Computed values

crystal  space group  system  observed  theory  remark  result
Nb  Im-3m  (111) surface, 8.5 Å film  work function = 4.36 eV (bcc, single crystal, (111) face)  r2SCAN  -  vacuum work function 3.7 eV
MoVS4  -  sheet  -  PBE  -  cell length a 3.185 Å; cell length b 5.533 Å; nearest-neighbor distance averaged over all atoms 2.369 Å; thickness between the outermost atoms 3.054 Å; average distance from V to its 6 nearest neighbors 2.361 Å
paraelectric LiNbO₃  -  -  -  RPBE  doubtful  hole eff. mass (directional harmonic avg.) 0.854 m_0
hexagonal CdS  -  -  band gap = 2.4 eV (greenockite)  PBE+D3(BJ)  -  theoretical maximum gap around the Fermi energy 1.192 eV; theoretical HOMO-LUMO energy gap ΔE_HL 1.192 eV
Ba₂SnTiO₆  Amm2, no. 38  -  -  PBEsol  -  volume per atom 13 Å3/atom
CrSi2-type NbGe₂  -  -  -  PBE  -  elastic tensor component C33 369.0 GPa; elastic tensor component C44 101.0 GPa
SnO₂  -  2D form  -  PBEsol  -  ionization potential 8.4 eV
BGaAlP₃(010) surface  Imm2, no. 44  3.6 Å thick  -  PBE+D3  doubtful: it includes the strain energy of another functional's geometry  surface energy per unit area 0.8 J m⁻²
Ge3Si5  Amm2  neutral Ge vacancy (site 1 of 2), under +4.5% of biaxial strain in the (001) plane, 32-atom cell  -  LDA  -  M_tot per cell 0.004 Bohr magnetons; largest on-site spin moment 0.000 Bohr magnetons
Ga₂AlAs₃  P3m1, no. 156  point defect Al_{Ga}⁰ (site 2 of 2), 24-atom supercell, referenced to the pure elements  -  PBEsol+D3(BJ)  doubtful: it includes the strain energy of another functional's geometry  E_f -0.2 eV
Co₆Pd  C2/m, no. 12  -  -  PBEsol  -  ΔH_f 0.1 eV/atom
ZrSnS₂Se₂  Pm, no. 6  2D form, 1-layer  -  r2SCAN  -  electronic density of states near the Fermi level (within about 0.2 eV) 0.141 states/eV per atom
HfS₃  P2₁/m, no. 11  2D form, 2-layer-thick film  bulk HfS3 (ZrSe3 type, P21/m): optical gap = 2.8 eV (optical absorption)  PBE+D3(BJ)  -  theoretical energy gap 1.0 eV
SrPbF₄(112̄0) surface  R3̄m, no. 166  6.2 Å thick  -  PBEsol  -  ionization potential 5.8 eV
LiZnP  F4̄3m, no. 216  point defect V_{P}⁰, supercell size: 24 atoms  -  r2SCAN  doubtful  M_tot per cell 0.156 Bohr magnetons; largest on-site spin moment 0.009 Bohr magnetons
InGa₂PAs₂  P3m1, no. 156  point defect Si_{Ga} (next to 1 As and 3 P), with 12.5% silicon  -  HSEsol  doubtful  M_tot per cell 0.000 Bohr magnetons; largest on-site spin moment 0.000 Bohr magnetons